Calculated properties

## PbSn2SSe2 (I4/mmm, No. 139), neutral tin vacancy defect (Vac_Sn), 30-atom cell, from the pure elements
r²SCAN results
remark: doubtful: the cells may differ in a second way, such as a distortion that only some of them made, so their differences needn't come from the stated change
formation energy: 0.49 eV

## Mo-Pd compound MoPd4 (I4/m, No. 87), neutral molybdenum-on-palladium antisite defect (Mo_Pd), 30-atom cell, Mo-rich
HSE06 results
remark: doubtful: it includes the strain energy of another functional's geometry
formation energy: 0.43 eV